First-principles data

| compound | space group | case | lab value | theory | remark | result |
|---|---|---|---|---|---|---|
| AlIn2GaTe2Se2 | No. 5 | - | - | MACE-MPA-0 (machine-learned potential) | doubtful: the cell and its end members may not have kept one structure | energy of mixing from In3GaTe2Se2 and Al3GaTe2Se2 in the C2 structure 48.91 meV/atom |
| zinc-blende ZnSe | - | neutral selenium-site vacancy (VSe), 32-atom host supercell | undoped ZnSe (zincblende, F-43m): band gap = 2.7 eV (298 K) | PBE+D3 | - | theoretical widest gap near the Fermi level 1.840 eV; theoretical gap between filled and empty levels 1.840 eV |
| TaNbMo2As8 | No. 8 | - | - | PET-OMAD-S (machine-learned potential) | - | shear modulus (Hill average) 80.03 GPa; Young's modulus (Hill average) 200.9 GPa; highest zone-centre vibration of the computed cell 281.6 cm⁻¹; Poisson's ratio (Hill average) 0.256; longitudinal speed of sound in a polycrystal 5.323 km/s; transverse speed of sound in a polycrystal 3.050 km/s |
| FeCoNi | No. 156 | (11-20) face, d_slab = 8.0 Å | - | PBE | - | magnetic moment 1.70 μB/atom |
| PbZnS2 | No. 186 | silver incorporated on the lead sublattice (AgPb), 1 out of 8 | - | LDA | doubtful: it includes the strain energy of another functional's geometry | substitution energy 1.59 eV |
| NbMo | No. 166 | - | - | PBEsol | - | density of states within about 0.4 eV of the Fermi level 0.664 states/eV per atom |
| Na3PSe4 | No. 114 | (001) face, d_slab = 11.2 Å | - | PBE0@PBE | - | ionization potential 6.49 eV |
| carobbiite (KF) | - | (110) face, d_slab = 5.6 Å | - | PBEsol | - | mean distance to the nearest neighbour 2.589 Å; distance between the film's outermost nuclei 3.593 Å; shortest distance between two atoms 2.582 Å |
| WSTe | No. 160 | isolated sheet, 2-layer | - | LDA | doubtful: the gap is so narrow that the bands may be crossed or inverted | theoretical smallest direct gap 0.618 eV |
| Hf3TaWC5 | Imm2 | - | - | RPBE | - | density of states within about 0.4 eV of the Fermi level 0.290 states/eV per atom |
| ZrWC | No. 156 | - | - | PBE | - | lattice constant a 3.144 Å; lattice constant c 5.081 Å; density 10.96 g/cm³; mean distance to the nearest neighbour 2.198 Å; shortest distance between two atoms 2.154 Å |
| Mg5ZnO6 | P31m | Ga substituting for Mg (site 2 of 2), 6.67% Ga | - | PBE | - | lattice constant a 5.730 Å; lattice constant c 5.202 Å; mean distance from the doped site to its 4 nearest neighbours 1.922 Å; change in volume per atom 1.069 % |
| SrCa3O4 | C2/m | (010) surface, 6.9 Å film | - | PBEsol | - | surface energy 1.38 J/m2 |
| rhombohedral LiNbO3 | No. 161 | neutral niobium-site vacancy (VNb), 40-atom host supercell | - | r2SCAN | - | net spin moment of the cell 5 μB; largest spin moment on one atom 0.875 μB |
| CoSi2 | No. 139 | tin incorporated on the silicon sublattice (SnSi), biaxial ε∥ = -1.2% on (001), doping level 1/16 | - | PBEsol | - | density of states within about 0.4 eV of the Fermi level 0.367 states/eV per atom |
| TiSi3C4 | No. 160 | neutral carbon-site vacancy (VC) (site 1 of 4), 32-atom host supercell | - | PBEsol | doubtful: the moment doesn't fit the electron count, so bands are partly filled on this k-mesh | net spin moment of the cell 0.622 μB; largest spin moment on one atom 0.098 μB |
| Ga4AlAs5 | No. 82 | neutral aluminum-on-gallium antisite (AlGa), 30-atom host supercell | - | PBEsol | - | mean outward shift of the defect site's first shell of neighbours -0.005 Å; largest shift of a host atom 0.005 Å |
| TaNbC | No. 156 | - | - | PET-MAD-S 1.6 (machine-learned potential) | - | volume 14.0 Å³/atom |
| Sb2Se2Te | No. 160 | isolated sheet, 3-layer | - | HSE06 | - | theoretical band gap 0.19 eV |
| ScGaN2 | No. 74 | neutral nitrogen-site vacancy (VN) (next to 3 Ga and 3 Sc), 32-atom simulation cell, with respect to the elemental phases | - | r2SCAN | - | formation energy 2.80 eV |
| Ga2SeS | - | neutral sulfur-on-selenium antisite (SSe) in a sheet, 48-atom host supercell | - | PBE | - | ionization potential 5.52 eV |
| NbV3O8 | C222 | - | - | LDA | doubtful: the cell and its end members may not have kept one structure | energy of mixing from NbO2 and VO2 in the I41/amd structure -9.228 meV/atom |
| NiAl2 | No. 12 | - | - | EAM (force field) | - | volume 13.0 Å³/atom |
| NdRh2Si2 | No. 139 | (100) face, d_slab = 8.1 Å | - | optB88-vdW | - | work function 3.94 eV |